crystal, system, method, net atomic charge of hafnium from intrinsic atomic orbitals [e], mean intrinsic atomic orbital charge per oxalate ligand [e], intrinsic atomic orbital (IAO) charge of the hydroxo ligand [e], mean q_IAO per H₂O ligand [e], intrinsic atomic orbital (IAO) charge of the most positive hydrogen [e]
aqueous [Hf(C2O4)2(OH)(H2O)2]⁻, "pentagonal bipyramidal, singlet, ligand bound by 4 carboxyl O; ligand, in any protonation state: oxalate", ωB97M-V/SMD//B3LYP-D4 with no outer waters, 1.74, -1.37, -0.41, 0.20, 0.445